Computed values

crystal; system; theory; remark; core-level Ga 2p binding-energy shift (relative to its element's mean in the defect-free film) [eV]
amorphous InGaZnO4 of low density (5.53 g/cm³); "Ga atom (with a share of the trapped electrons; neighbours O at 1.86, 1.87 and 1.88 Å; nearest metal Ga at 2.40 Å; 2.53 Å from the defect) at an O vacancy holding one H (charge -1; as H on metal; the missing O was bonded to 1 In and 2 Ga; nearest metals Ga at 1.6 Å, In at 2.1 Å, Ga at 2.5 Å, Zn at 3.4 Å and In at 3.5 Å)"; r2SCAN ΔSCF; "not checked against measurements; a learned potential made the glass; metals trap two of the electrons, and in HSE06 such forms are almost never as stable as charge +1; includes a lasting rearrangement of the glass; without the cell's charged background, about 0.2 eV higher per unit of positive charge"; -0.66